Simulation summary

| Compound | Space group | Theory | Small-sphere absorption in water over the 400–700 nm range [μm²/μm³] | Small-sphere absorption in water over the 700–1350 nm range [μm²/μm³] |
|---|---|---|---|---|
| PdInGa5 | P4/mmm | r2SCAN meta-GGA | 5.6 | 1.3 |
| ZrNi$_4$Ge$_2$ | P4$_2$/mnm, no. 136 | r2SCAN meta-GGA | 20 | 4.7 |
| LaIr$_3$Pd$_2$ | P6/mmm, no. 191 | r2SCAN meta-GGA | 14 | 3.3 |
| Sr$_3$In$_3$Al$_2$ | C2/m, no. 12 | r2SCAN meta-GGA | 21 | 6.4 |
| Ca$_2$YRh | Amm2, no. 38 | r²SCAN+rVV10 | 31 | 6.7 |
| Ca$_4$PdPt$_3$ | P4/mmm, no. 123 | r2SCAN meta-GGA | 31 | 3.2 |
| Hf$_3$GaC | Cmcm, no. 63 | r2SCAN meta-GGA | 16 | 7.3 |
| Ba$_3$Ag$_3$In | Cmcm, no. 63 | r2SCAN meta-GGA | 36 | 6.2 |
| Y$_4$ScSe$_5$ | I4/mmm, no. 139 | r2SCAN meta-GGA | 51 | 6.0 |
| Pd$_6$Pt$_5$Cu | Cmmm, no. 65 | r2SCAN meta-GGA | 13 | 2.3 |
| ZrNi$_4$Au | F$\bar{4}$3m, no. 216 | r2SCAN meta-GGA | 16 | 3.3 |
| Sc$_2$RhZn$_{16}$ | R3m, no. 160 | r2SCAN meta-GGA | 13 | 4.8 |
| Mg$_2$Pt$_4$In$_3$ | Cmce, no. 64 | r2SCAN meta-GGA | 23 | 4.0 |
| Zr3CuAl3Ge2 | P-62m | r2SCAN meta-GGA | 11 | 4.1 |
| NdPtGe2 | Immm | r2SCAN meta-GGA | 12 | 5.9 |
| La$_2$MgInN | P4/mmm, no. 123 | r2SCAN meta-GGA | 19 | 6.0 |
| Sr$_2$PdZn$_2$P$_3$ | P6$_3$/mmc, no. 194 | r2SCAN meta-GGA | 7.9 | 7.8 |
| SmFeB4 | Pbam | r2SCAN meta-GGA | 15 | 5.6 |
| pyrochlore iridate Eu$_2$Ir$_2$O$_7$ | - | r2SCAN meta-GGA | 1.3 | 25 |
| Co3Ge7 | Im-3m | r2SCAN meta-GGA | 7.8 | 3.0 |
| Ni$_3$ZnGa$_2$ | P4/mmm, no. 123 | r2SCAN meta-GGA | 25 | 7.6 |
| YCu$_6$Ge$_2$ | P4/mmm, no. 123 | r2SCAN meta-GGA | 21 | 5.5 |
| BaRhCu | P$\bar{6}$m2, no. 187 | r2SCAN meta-GGA | 15 | 5.4 |
| Pd$_3$PtBi$_2$ | Immm, no. 71 | r2SCAN meta-GGA | 14 | 3.6 |